Computed values

crystal; symmetry; functional; result
Al2AuTi3; P4/mmm, No. 123; GGA-PBEsol; "elastic tensor component C33 187.5 GPa; elastic tensor component C44 112.2 GPa; ħω_p (directional average) 4.322 eV; ħω_p,ab 4.753 eV; Drude plasma energy ħω_p along the c axis 3.296 eV; directionally averaged resistivity–mean free path product 9.626 10⁻¹⁶ Ω m²"
Bi2Ga7P2Sb3; R3m, No. 160; r²SCAN; "crystal density 5.825 g/cm^3; average nearest-neighbor distance 2.544 Å; cell parameter a 4.247 Å; c lattice constant 72.98 Å; average distance from the Bi site to its 4 nearest neighbors 2.683 Å"
Cl6HgNa2Sn; R3, No. 146; PET-MAD-S 1.6 (machine-learned potential); "elastic tensor component C44 8.25 GPa; Poisson's ratio (Voigt–Reuss–Hill average) 0.378; isotropic aggregate VP 3.201 km/s; transverse elastic wave velocity in the polycrystal 1.416 km/s; Debye temperature (elastic) 159.4 K"
CdY3N; Pmmm; r²SCAN; "crystal density 5.742 g/cm^3; average nearest-neighbor distance 2.601 Å; cell parameter a 3.516 Å; b lattice parameter 4.749 Å; c lattice constant 6.809 Å; average distance from the Cd site to its 12 nearest neighbors 3.436 Å"